Computed values

Na3CuF5 in C2/c
functional: r²SCAN
formation energy per atom: -2.52 eV atom⁻¹

AgAlS2 in P3m1
functional: r2SCAN+rVV10
formation energy per atom: -0.85 eV atom⁻¹

Na3CuTe2 in No. 72
functional: r²SCAN
formation energy per atom: -0.79 eV atom⁻¹

HfRuSi in No. 189
functional: PBE
formation energy per atom: -0.92 eV atom⁻¹

MnAs2O6 in P-31m
functional: r2SCAN+rVV10
formation energy per atom: -1.59 eV atom⁻¹

Fe2(BO3)(CO3) in No. 155
functional: r²SCAN
formation energy per atom: -1.78 eV atom⁻¹

PdSb in P213
functional: r²SCAN
formation energy per atom: -0.19 eV atom⁻¹

defect chalcopyrite ZnGa2Se4 in I-4
functional: HSEsol
formation energy per atom: -0.77 eV atom⁻¹